Calculated properties

Compound  Symmetry  Case  Theory  Remark  Result
Na2TaNbO6  R-3  neutral Nb vacancy, 40-atom cell  PBEsol  -  total spin moment per cell 5.001 μB; maximum atom-resolved spin moment 0.531 μB
Mg2 N4 Si1 Sn1  I-4, tetragonal  neutral Mg on the Sn site, 32-atom supercell  PBE  doubtful: a missing or small moment may come from starting with too little spin, or none  total spin moment per cell 0.000 μB; maximum atom-resolved spin moment 0.000 μB
Y2O3 (yttrium sesquioxide)  R-3c, rhombohedral  Hg substituting for Y, site fraction 1/12  LAK  -  total spin moment per cell 1 μB; maximum atom-resolved spin moment 0.133 μB
ordered In0.5Al0.5N  Cm, monoclinic  neutral missing In atom (site 1 of 3), 36-atom supercell  PBEsol  -  total spin moment per cell 3.001 μB